According to r²SCAN, Zn₄CoY₅ (space group P4/mmm, #123) has a log-log slope of magnetic moment versus volume of 0.94 and a hydrostatic bulk modulus of 66.6 GPa.
According to r2SCAN+rVV10, Y₂SrSe₃ (space group Immm, #71) has a shortest Y–Se bond length of 2.89 Å and a shortest Sr–Se bond length of 2.95 Å.
According to r2SCAN+rVV10, BiLaSb (space group Cmcm, #63) has a reflectance at a wavelength of 450 nm of 50 %, a reflectance at a wavelength of 550 nm of 49 %, a reflectance at a wavelength of 633 nm of 48 % and a reflectance at a wavelength of 650 nm of 48 %.
According to HSE06, Ag₃BrF₅ (space group C2/m, #12) has a calculated band gap of 0.57 eV.
According to r2SCAN+rVV10, C6H8N2O2 (space group P21/c) has a heat of formation of -0.12 eV/atom.
According to r²SCAN, Cu₄PdEr (space group F4̄3m, #216) has a per-atom electron population of the occupied Er(5d) states of 2.4, an occupied Er 5d band center relative to the Fermi level of -2.94 eV, a per-atom electron population of the occupied Pd(4d) states of 9.4, an occupied Pd 4d band center relative to the Fermi level of -2.83 eV, a per-atom electron population of the occupied Cu(3d) states of 9.7 and an occupied Cu 3d band center relative to the Fermi level of -3.24 eV.
At the r2SCAN+U level, Ni₂ZnCdF₈ (space group Cmmm, #65) shows a maximum integrated spin magnetization within an atomic sphere of 1.75 μ_B.
According to r2SCAN+rVV10, Nb₃S₂ (space group I4/mmm, #139) has a C11 of 339 GPa, a C12 of 116 GPa, a C13 of 29.2 GPa, a C33 of 48.3 GPa, a C44 of 40.1 GPa and a C66 of 135 GPa.